DFT results

Cr4SiSe8 [F-43m, no. 216]
functional: r2SCAN, quasi-harmonic to first order
mean linear thermal expansion coefficient at 300 K from r2SCAN: 10.5 ppm/°C
average linear thermal expansion coefficient from 300 to 1000 K calculated with r2SCAN: 11.1 ppm/°C
Grüneisen γ (300 K, r²SCAN): 0.985
r2SCAN thermal pressure coefficient at 300 K: 1.73 MPa/K